First-principles data

* hydroxylated monoclinic HfO2(-111), with 2.3 terminal OH and 2.3 bridging OH per nm², S atom (bonded to O and Cl, and to O of the surface; accepting an H bond from O) of intact adsorbed SOCl2, coverage 0.76 per nm²: HSE06 ΔSCF on r2SCAN+rVV10 geometries (remark: its lab check passed, but had no case like this; partly dissociated, with a bond stretched by over 18%; at best metastable, as a reacted form is lower; less sure, as electrons probably drifted into a level that the hole pulls down) S 2p3/2 core-level binding energy (CLBE, from the surface's pre-adsorption vacuum level, aligned to one measured peak) 172.32 eV
* a Ge vacancy near the interface of HfO2 on Ge(001), 3.2 Å into the Ge from interface 1, the upper (001) face of Ge against HfO2, at a site bonded to 4 Ge: r2SCAN meta-GGA (remark: one site in one model; a metastable level in HSE06; includes a wider rearrangement of the stack; not converged with the cell's size; the same calculation in HSE06 missed its lab check) E(0/-1) − E_V, with E_V of Ge 0.00 eV
* monolayer MoS2 with O substituting for S at 2.9 per nm², recoil ejection of MoO from the surface, kick along the outward normal to the group MoO as a whole with ligands that it shared with its neighbours, which has 4 Mo-S, 1 Mo-O and 2 O-Mo bonds to the surface and whose Mo lies 1.66 Å below the highest atom, 1.40 nm² cell at 0 K, one trajectory after a recoil of 19.29 eV, the departing fragment being the kicked atoms with any ligands that hung on them, less any that have broken away: r2SCAN molecular dynamics KE_⊥ of the departing fragment at 95.3 fs 2.94 eV, KE_⊥ of the departing fragment at 118.99 fs 2.99 eV, KE_⊥ of the departing fragment at 144.76 fs 1.01 eV, KE_⊥ of the departing fragment at 183.36 fs 0.94 eV, KE_⊥ of the departing fragment at 220.67 fs 1.11 eV
* *SiF(CH3)3 → *Si(CH3)3 + *F over Pt(111): rev-vdW-DF2 (remark: not checked against measurements) energy change of the surface reaction, each species adsorbed on its own 1.03 eV
* tantalum hemicarbide (P-3m1), vacancy-mediated Au diffusion, on Ta's site, paired with a vacancy of Ta: r2SCAN meta-GGA (remark: not checked against measurements) solute–vacancy binding energy (positive = attractive) 1.11 eV
* amorphous In-Ga-O with In:Ga = 1:2, O atom (bonded to 1 In and 3 Ga; 3.09 Å from the defect) at an O vacancy (charge +2; the missing O was bonded to 2 In and 1 Ga; nearest metals Ga at 2.0 Å, In at 2.1 Å, In at 2.5 Å, In at 3.0 Å and In at 3.2 Å): HSE06 on r2SCAN geometries (remark: such values missed their lab check; a learned potential made the glass) ¹⁷O quadrupolar coupling constant C_Q -3.36 MHz
* β-Si3N4(0001) with 6.0 × 10¹⁴ OH/cm² and 6.0 × 10¹⁴ NH/cm², etch step (*N)Si(OH)3 + H2O(g) + H2O(g) → *NH + H2O(g) + Si(OH)4(g) (H2O breaking the last Si-N back bond, with a second H2O as the proton's relay; once the site has reacted with 2 H2O), 1.50 nm² cell: transition-state theory on HSE06-D3(BJ)//r2SCAN+rVV10 with a CCSD(T) cluster correction (remark: r2SCAN+rVV10 missed its lab check on barriers; a higher saddle may lie on the way; the reference surface relaxed to a lower form; the surface is metastable, as it has a lower form) log₁₀ of the surface reaction rate constant k (s⁻¹) from the adsorbed state at 25 °C -24.7, log₁₀ of the surface reaction rate constant k (s⁻¹) from the adsorbed state at 250 °C -9.7, log₁₀ of the surface reaction rate constant k (s⁻¹) from the adsorbed state at 600 °C -1.8
* cubic Y2O3 (Ia-3), Bi on Y's site, charge -1, spin 1/2, on the Y site with 6 O at a mean 2.28 Å, about C3 symmetry, nucleus: O with 4 Y at 2.25 to 2.31 Å, 3.96 Å from the atom with the most spin, mean of 3 alike: DD-PBE0 on HSE06 geometries (remark: this charge is never the stable one) isotropic hyperfine interaction with the oxygen-17 nucleus -8.80 MHz, ¹⁷O anisotropic hfi parameter (A∥ − a)/2 -2.03 MHz, quadrupolar coupling constant χ of oxygen-17 -0.76 MHz, N↑ − N↓ in the atom's Voronoi cell 0.032 electrons
* bare Co(0001) surface, surface Co atom (bonded to 9 Co, and to I of the adsorbate; level with the adsorbate-free surface's top heavy atom; one of 7 alike) beside intact adsorbed HfI4, coverage 1.19 per nm²: r2SCAN ΔSCF on r2SCAN+rVV10 geometries (remark: its lab check passed, but had no case like this; about the mean of a spin-split line) XPS chemical shift of Co 2p3/2 from the substrate component -0.14 eV, initial-state component of the Co 2p3/2 binding energy shift with respect to the substrate line -0.13 eV, final-state contribution to the Co 2p3/2 core-level shift relative to the substrate peak -0.01 eV
* cyclo[C(O)CHCH2CHCHCHCHCH] adsorbed on Rh(100): r2SCAN+rVV10//rev-vdW-DF2 (remark: the same calculation in rev-vdW-DF2 missed its lab check) E_form (ref. H2O(g), CH4(g), H2(g)) 6.95 eV
* zinc-blende gallium arsenide (F-43m), interstitial C atom (C_i), net spin 2 μB at charge 0 and 1 μB at charge -1: HISS (remark: the spin is unsure; such values missed their lab check) vertical optical transition energy for electron ionization at q = -1 0.88 eV, vertical PL energy, valence band hole captured by the defect at q = -1 0.84 eV
* elementary step IrO(CHD)* → IrO* + CHD* over Ir(100), chd: 1,3-cyclohexadiene: rev-vdW-DF2 (remark: this method missed its lab check; the barrier may be far too high, as the path may not begin at the reactant's lowest pose; DFT didn't follow the whole path; the saddle is mainly another motion than the bond's breaking) activation energy from the adsorbed reactant 1.39 eV